| formula | case | functional | remark | result |
|---|---|---|---|---|
| (101) surface of α-cristobalite SiO2 with a single-silanol density of 4.9 nm⁻² | etch step (*O)3ZrF + H2O(g) → (*O)2ZrF(OH)···*OH (H2O adding across the Zr-O back bond; Zr in place of the reacting Si atom), simulation cell of 1.63 nm² | r2SCAN+rVV10 | charges from the smooth valence density | transition-state Bader charge summed over all atoms of the incoming gas 0.01 e; total Bader charge of the gas-derived atoms in the adsorbed product state 0.05 e |
| a-InGaZnO4 model prepared by cooling at 270 K/ps | In atom (neighbours O at 2.02, 2.12, 2.18, 2.27, 2.28 and 2.30 Å; nearest metal In at 3.00 Å), no defects, quench #3 | r2SCAN meta-GGA | not checked against measurements; a learned potential made the glass | initial-state In 1s core-level shift (CLS) from the mean In binding energy in the defect-free film -0.28 eV |
| GaMe3 adsorbed on Si(111), with one CH3 on each top Si atom | associative (non-dissociative) adsorption at 0.87 nm⁻² | r2SCAN+rVV10 | - | substrate deformation energy E_def,sub 0.00 eV; molecular deformation energy on adsorption 0.01 eV; E_int between the deformed adsorbate and surface -0.45 eV; Ec^nl contribution to E_ads -0.26 eV |
| hydroxylated monoclinic HfO2(-111), with 2.3 terminal OH and 2.3 bridging OH per nm² | Si atom (in C3H9Si; bonded to 3 C, and to O of the surface) of reacted SiMe3(OMe) (split into C3H9Si (on O) and CH3O (on Hf)), coverage 0.76 per nm² | r2SCAN on r2SCAN+rVV10 geometries | other products may be lower | atoms-in-molecules (AIM) charge on Si in the ground state 2.90 e; atoms-in-molecules (AIM) charge on Si with the core vacancy present and its charge counted 2.16 e; adsorbate Bader electron gain in the core-hole state (overstates charge transfer) 0.22 |
| surface reaction cyclo[CH2CH2CH2CH2CH2CH2](ads) → cyclo[CH2CH2CH2CH2CH2CH](ads) + H(ads) on Ru(0001) | - | optB88-vdW//rev-vdW-DF2 | not checked against measurements | reaction energy with each species adsorbed separately 0.06 eV |